DFT results

Formula & Symmetry & Theory & Result \\
\hline
Ni4Al11 & P-1 & DFT-r2SCAN & shortest Ni–Al distance 2.32 Å \\
La5ZnPb3 & P63/mcm & DFT-r2SCAN & zinc electric field gradient (V_zz) -3.57 ×10²¹ V/m²; η of the EFG at Zn 0.00; magnitude of the Zn quadrupole coupling constant 10.5 MHz; highest Zn NQR frequency 3.16 MHz; lead electric field gradient (V_zz) -15.3 ×10²¹ V/m²; η of the EFG at Pb 0.75 \\
C14H16CuF6N8O6S2 & P-1 & r²SCAN+rVV10 & mean atoms-in-molecules (AIM) basin volume for Cu 9.9 Å^3; mean atoms-in-molecules (AIM) basin volume for C 9.8 Å^3; mean atoms-in-molecules (AIM) basin volume for O 17.1 Å^3; mean atoms-in-molecules (AIM) basin volume for N 12.0 Å^3; mean atoms-in-molecules (AIM) basin volume for H 5.2 Å^3; mean atoms-in-molecules (AIM) basin volume for S 4.7 Å^3 \\
CrLaMgO6Sn & Pc & r²SCAN+U & lanthanum electric field gradient (V_zz) -14.9 ×10²¹ V/m²; η of the EFG at La 0.26; magnitude of the La quadrupole coupling constant 74.4 MHz; highest La NQR frequency 15.8 MHz; magnesium electric field gradient (V_zz) 0.86 ×10²¹ V/m²; η of the EFG at Mg 0.44 \\
orthorhombic osmium diboride & - & DFT-r2SCAN & Fermi-level density of states 0.18 per eV per atom \\
BaSn3 & P6_3/mmc & DFT-r2SCAN & reflectance at 450 nm 62 %; reflectance at 550 nm 57 %; reflectance at 633 nm 61 %; reflectance at 650 nm 61 % \\
Al2MnRu3 & Cmmm & DFT-r2SCAN & bulk modulus K 216 GPa \\
LaSbTe & Pnma & r²SCAN+rVV10 & bulk modulus K 56 GPa \\